Q: What does hybrid DFT (HSE06) give for K2NH5 in Cm?
A: The calculated bandgap is 4.7 eV.

Q: What does PBEsol+DMFT give for Sc3Mn2IrSnGe2 in Amm2?
A: The calculated bandgap is 0.0 eV.

Q: What does hybrid DFT (HSE06) give for Ra2Sn in Fm-3m?
A: The calculated bandgap is 0.2 eV.

Task: estimate the vdW-DF3-opt2 result for BaSc2S3 in P-3m1.
Answer: calculated bandgap 0.0 eV

Task: estimate the hybrid DFT (HSE06) result for a (10-11)-oriented IrRh2In4 surface in R-3m (film 7.7 angstroms in thickness).
Answer: calculated bandgap 0.0 eV

Q: What does hybrid DFT (HSE06) give for a (100)-oriented YAsO surface in Imm2 (film 7.8 angstroms in thickness)?
A: The calculated bandgap is 0.0 eV.

Task: estimate the HSE12 result for the (010) surface of SrBiO2Br in P21/m (6.4 Å film) (remark: doubtful: the cell's symmetry or starting geometry may have kept it from a lower structure).
Answer: calculated bandgap 4.6 eV

Task: estimate the DFT (r2SCAN) result for a (101)-oriented Ta5W4Zn surface in P4/mmm (film 6.3 angstroms in thickness).
Answer: calculated bandgap 0.0 eV